Formula; Symmetry; System; Theory; Result
tetragonal MgSnP2; No. 122; -; r2SCAN; relative energy of the α-NaFeO2-type phase 190 meV atom⁻¹
B33 HfNi; No. 63; non-spin-polarized; r2SCAN; average volume per atom 16.0 Å^3/atom
Rb3AuSn4; Pmmn; (010) surface; r2SCAN; surface energy per unit area 0.22 J m-2
rhombohedral K3Cu3P2; No. 166; -; r2SCAN; formation enthalpy -0.42 eV atom⁻¹